{"compound": "Pt7Ni2", "space_group": "P-31m, No. 162", "system": "+0.8% biaxial strain in the (11-20) plane", "method": "HSE12s", "net spin moment [μB/atom]": 0.6}